Computed values

AcN2 (space group C2/c, #15) was studied in r²SCAN, where its mass density equals 8.76 g/cm³, its energy relative to competing phases equals -71 meV per atom, its energy of cohesion equals 5.30 eV/atom and its electronic density of states at the Fermi level N(E_F) equals 0.55 per eV per atom.